| crystal | system | method | closest sulfur–oxygen distance, charge state +6 [angstrom] | distance of the S atom from the lattice site, charge +6 [angstrom] | closest sulfur–oxygen distance, charge state +2 [angstrom] | distance of the S atom from the lattice site, charge +2 [angstrom] | closest sulfur–lanthanum distance, charge state 0 [angstrom] | distance of the S atom from the lattice site, charge 0 [angstrom] |
|---|---|---|---|---|---|---|---|---|
| C-type La2O3 | S_{O} | DD-RSH-CAM | 1.50 | 2.60 | 1.67 | 1.79 | 2.66 | 0.48 |